DFT results

L-FMg2N, +1% equibiaxial strain in (110) | PET-OMat-S (machine-learned potential) | ΔE vs. the undeformed cell 1.645 meV/atom | direction-averaged in-plane stress σip (positive for tension) 2.307 GPa
stannite-type Cu2HgSe4Sn, [110] axis strained uniaxially by +1% | DFT-r2SCAN | lattice parameter along the a axis 5.894 angstrom | cell length c 11.40 angstrom | volumetric mass density 6.390 g/cm^3 | mean nearest-neighbour (NN) spacing 2.475 angstrom | shortest Hg nearest-neighbour distance 2.688 angstrom | maximum first-shell bond length around mercury 2.690 angstrom; vs measured: unstrained Cu2HgSe4Sn (stannite, I-42m): density = 6.531 g/cm³ (300 K, X-ray); unstrained Cu2HgSe4Sn (tetragonal, I-42m): a = 5.829, c = 11.418 Å (XRD)